Computed values

LaSc2Al2 (P4/mbm) / DFT (PBEsol) (remark: without LO-TO splitting) / highest-frequency Γ mode without LO–TO splitting: 305 1/cm
TaRuFeAl (#216) / DFT (PBEsol) (remark: without LO-TO splitting) / highest-frequency Γ mode without LO–TO splitting: 322 1/cm
Pd5Sn (Cmme) / PET-OMat-S (machine-learned potential) (remark: without LO-TO splitting) / highest-frequency Γ mode without LO–TO splitting: 203 1/cm
Cd$_{2}$Hg$_{2}$ZnS$_{5}$ (#8) / PET-OMAD-S (machine-learned potential) (remark: without LO-TO splitting) / highest-frequency Γ mode without LO–TO splitting: 306 1/cm
Cu$_{2}$GeSSe$_{2}$ (#44) / DFT (PBEsol) (remark: without LO-TO splitting) / highest-frequency Γ mode without LO–TO splitting: 295 1/cm
HfTiS$_{4}$ (#12) / PET-MAD-S 1.6+D3(BJ) (machine-learned potential) (remark: without LO-TO splitting) / highest-frequency Γ mode without LO–TO splitting: 358 1/cm
Cd$_{4}$SnS$_{5}$ (#139) / MACE-MPA-0 (machine-learned potential) (remark: without LO-TO splitting) / highest-frequency Γ mode without LO–TO splitting: 242 1/cm
HfFePtAl (#216) / MACE-MPA-0 (machine-learned potential) (remark: without LO-TO splitting) / highest-frequency Γ mode without LO–TO splitting: 254 1/cm
ScNb$_{2}$B$_{4}$ (#71) / PET-OMAD-S (machine-learned potential) (remark: without LO-TO splitting) / highest-frequency Γ mode without LO–TO splitting: 704 1/cm
ZrCo$_{2}$Ni$_{4}$ (#139) / EAM (force field) (remark: without LO-TO splitting) / highest-frequency Γ mode without LO–TO splitting: 402 1/cm
YScIrNi (#216) / MACE-MPA-0 (machine-learned potential) (remark: without LO-TO splitting) / highest-frequency Γ mode without LO–TO splitting: 207 1/cm
La2YScO6 (P21/c) / DFT (PBEsol) (remark: without LO-TO splitting) / highest-frequency Γ mode without LO–TO splitting: 628 1/cm